| Crystal | Symmetry | Theory | Remark | Calculated band gap [eV] | lab value |
|---|---|---|---|---|---|
| ordered TaSi$_{0.5}$Ge$_{1.5}$ | Amm2 | HISS | - | 0.00 | TaSi0.5Ge1.5 (alloy): band gap 0 eV (metallic, no gap) |
| ordered Cd$_{0.5}$Hg$_{0.5}$As$_{2}$ | F222 | HSE06 | doubtful | 0.25 | - |